First-principles data

NbAs2 (space group C2/m), (20-1) surface
functional: DFT (r2SCAN)
electron work function: 5.0 eV

Ta3W (space group Pm-3n), (221) surface
functional: DFT (r2SCAN)
electron work function: 3.9 eV

FeNi2Pt2 (space group Cmmm), (511) surface
functional: DFT (r2SCAN)
electron work function: 5.0 eV

TiW4SiB2 (space group I4/mcm), (102) surface
functional: DFT (r2SCAN)
electron work function: 4.4 eV